2H-WS₂ (P63/mmc) substitutionally doped with zirconium to 7.7×10²⁰ cm⁻³ (4.17% of the tungsten sites), bulk layered compound, periodic impurities in the neutral charge state, lattice vectors from r2SCAN+rVV10 before doping, SOC off; TASK on r²SCAN+rVV10 geometries (remark: not checked against measurements; its carriers just fill a band of the ordered array, and might be free in a random alloy); shift caused by doping in the lowest of the levels split from the top of the valence band: -0.736 eV; weight of the lowest split VBM level in the spectral function: 11 %; doping shift ΔE_v of the second-lowest-energy component of the split VB edge: 0.156 eV; share of the valence-band-edge spectral weight in the second-lowest split level: 87 %
Ge-site-doped SiGe (F-43m) with 7.3×10²⁰ V atoms per cm³ (3.12% of that sublattice), ordered alloy, neutral dopants in a periodic supercell, undoped r2SCAN lattice parameters, without SOC; TASK on r²SCAN geometries (remark: not checked against measurements); doping-induced valence-band-edge shift ΔE_v for the lowest split component (majority spin): -0.174 eV; spectral weight of the lowest level of the split valence band edge (majority spin): 84 %; doping-induced shift of the second-lowest level of the split valence band edge (majority spin): 1.459 eV; spectral weight of the 2nd-lowest sublevel of the split VB edge for majority spin: 11 %
cerium-doped Ga₂O₃ in the α (R-3c) phase (Ce on 3.12% of Ga sites, 1.3×10²¹ Ce atoms per cm³), neutral dopants arranged periodically, fixed undoped r2SCAN cell, without spin-orbit interaction; TASK on r²SCAN geometries (remark: not checked against measurements; dopant states pin the Fermi level, so the carrier count is an estimate); doping-induced valence-band-edge shift ΔE_v for the lowest split component (majority spin): -0.041 eV; spectral weight of the lowest level of the split valence band edge (majority spin): 49 %; doping-induced shift of the second-lowest level of the split valence band edge (majority spin): 0.011 eV; spectral weight of the 2nd-lowest sublevel of the split VB edge for majority spin: 26 %; doping-induced shift of the third-lowest split valence-band-edge level (majority spin): 0.055 eV; majority-spin weight of the third-lowest level split from the VBM: 11 %
F-43m 3C-SiC with Mn impurities filling 3.12% of the C sites (N_Mn = 1.5×10²¹ cm⁻³), periodic charge-neutral dopants, lattice of the undoped crystal from r2SCAN, site point group m, no spin-orbit coupling; TASK on r²SCAN geometries (remark: not checked against measurements; another form is close in energy, and other methods may prefer it); dopant-induced shift ΔE of the lowest-lying sublevel of the minority-spin valence-band edge: -0.353 eV; VBM spectral weight in the lowest of its split levels (minority spin): 36 %; ΔE_VBM (doped − undoped, 2nd-lowest sublevel, minority spin): -0.278 eV; spectral weight of the 2nd-lowest sublevel of the split VB edge for minority spin: 25 %; doping-induced shift of the third-lowest level in the VB-edge splitting, minority-spin channel: 0.468 eV; share of the valence band edge spectral weight carried by its third-lowest sublevel, minority spin: 13 %
2H-MoSe₂ (P63/mmc) substitutionally doped with ruthenium to 6.7×10²⁰ cm⁻³ (4.17% of the molybdenum sites), bulk layered crystal, periodic neutral dopants, undoped r2SCAN+rVV10 lattice, site symmetry mm2, no SOC; HSE06 on r²SCAN+rVV10 geometries (remark: not checked against measurements; another form is close in energy, and other methods may prefer it; the valence band edge is ill-defined); shift caused by doping in the lowest of the levels split from the top of the valence band: -0.103 eV; weight of the lowest split VBM level in the spectral function: 78 %; doping shift ΔE_v of the second-lowest-energy component of the split VB edge: 0.191 eV; share of the valence-band-edge spectral weight in the second-lowest split level: 18 %